Calculated properties

compound & system & theory & result \\
\hline
Ag on the Co site at the Σ11 (113)[1-10] symmetric tilt grain boundary of fluorite-structured CoSi2 & GB solute coverage = 1.07 atoms nm⁻² & DFT (r2SCAN) & nearest-neighbour Ag–Si spacing (minimum) 2.48 Å; nearest-neighbour Ag–Co spacing (minimum) 2.71 Å; Δδn (normal expansion, relative to clean GB) 0.10 Å \\
Ag replacing Ti at the (011) twin boundary of C54-type TiSi2 & 3.53 solute atoms per nm², with a the shortest axis and c the longest & DFT (r2SCAN) & nearest-neighbour Ag–Si spacing (minimum) 2.74 Å; nearest-neighbour Ag–Ti spacing (minimum) 3.09 Å; net Bader charge of the Ag solute atom -0.14 e; Δδn (normal expansion, relative to clean GB) 0.07 Å \\